monoclinic ZnIn2TeS3 (P2/m) was studied in r2SCAN+rVV10, where its energy above the ground-state hull equals 44 meV per atom, its cohesive energy of the solid equals 3.38 eV/atom, its calculated density equals 4.85 g/cc and its SOC-corrected formation energy equals -0.705 eV/atom.